Calculated properties

According to HSE06, Al substituting for Ge in ScAgGe [P-6m2] (1 in 12) has a density of states within about 0.4 eV of the Fermi level of 0.179 states/eV per atom.

According to r²SCAN, the FeOSe (010) surface [P2₁/c] (film thickness 5.2 Å) has a largest spin moment on one atom of 3.261 μB.

According to r²SCAN, the (11-20) surface of Fe2CoNi [R3m] (6.2 Å film) (remark: doubtful: the cells may differ in a second way, such as a distortion that only some of them made, so their differences needn't come from the stated change) has a surface energy of 2.30 J/m2.

According to r2SCAN+SOC, Au₃InSn₃ [R3̄] has a density of states within about 0.4 eV of the Fermi level of 0.409 states/eV per atom.

At the HSE06 level, the AlGa₄InSb₆ (010) surface [Cm] (film thickness 19.6 Å) shows an ionization potential of 4.88 eV.

At the PBEsol level, the point defect Bi_Nb in NbPt₂ [Immm] (sublattice concentration 1/9) shows a density of states within about 0.4 eV of the Fermi level of 0.591 states/eV per atom.

According to r2SCAN+rVV10, Cu₆NiSc₂ [C2/m] has a volume of 13.2 Å³/atom.

At the HISS level, the (11-20) surface of KMnSbI6 [P312] (3.8 Å film) (remark: doubtful: the result may have an error that comes from the set-up or the analysis) shows a largest spin moment on one atom of 4.644 μB.

According to r2SCAN+rVV10, the (10-10) surface of CoSn8 [P-62m] (13.9 Å film) (remark: doubtful: it includes the strain energy of another functional's geometry) has a surface energy of 0.42 J/m2.

At the rMS-RPBEl level, FeIn₄N₄Ti₇ [C2/m] (two solute atoms near each other) shows a density of states within about 0.4 eV of the Fermi level of 0.520 states/eV per atom, a spin polarisation near the Fermi level of -0.23 %, a net spin moment of the cell of 6.478 μB and a largest spin moment on one atom of 2.789 μB.

At the r²SCAN level, the CuPd₂Zr (100) surface [Pmmn] (film thickness 6.8 Å) shows a density of states within about 0.2 eV of the Fermi level of 0.315 states/eV per atom.

At the PET-OMat-S (machine-learned potential) level, the point defect Ge_In in InIr₄Ti₃ [P4/mmm] (sublattice concentration 1/4) shows a substitution energy of -0.19 eV.

According to HISS, a sheet of CaSb2F12 has an electron affinity of 4.74 eV.

According to PBEsol, the (010) surface of SrTa2O6 [C2/m] (5.8 Å film) has an electron affinity of 2.77 eV.

At the LDA level, the point defect Vac_Br[0] in Br₂Cl₄Cs₂Te [I4/mmm] (36-atom supercell) shows a net spin moment of the cell of 1 μB and a largest spin moment on one atom of 0.576 μB.

According to HSE06+D3(BJ), Bi₃O₄S₈Sb₅ [Imm2] has an onset of strong absorption (10 per μm) of 1.222 eV, a reflectance at 589 nm of 49.70 %, a refractive index at 589 nm of 4.257, an extinction coefficient at 589 nm of 2.494, a refractive index at 193 nm of 1.546 and an extinction coefficient at 193 nm of 2.488.